Compound; Space group; Theory; Result
GaAlSrGe₂O₈; P3, #143; HSE06+BSE; "exciton binding energy (lowest direct state) 0.844 eV; spectral position of the lowest-energy bright exciton 4.555 eV; BSE refractive index at 589 nm 1.736"
TaNb5N6; P-62m; PET-OMat-S (machine-learned potential); mean atomic volume 10.9 Å3/atom